Calculated properties

Crystal & Symmetry & Case & Functional & Remark & Only stable charge state [e] \\
\hline
4H-carborundum & - & Pb atom occupying a Si lattice site, on the 2b site with 4 C neighbours at a mean 1.89 Å & DD-RSH-CAM & - & 0.00 \\
alpha-SnO & P4/nmm & Si on O's site & r²SCAN+rVV10 with HSE06 band edges & a further charge may be stable; this method missed its lab check & 0.00 \\
tetragonal barium metatitanate & - & K atom occupying a Ba lattice site & r²SCAN with HSE06 band edges & the perfect host is probably unstable at 0 K; a further charge may be stable; this method missed its lab check & -1 \\
ZrO2 & P42/nmc & Gd on Zr's site & r²SCAN with HSE06 band edges & a further charge may be stable; this method missed its lab check & -1 \\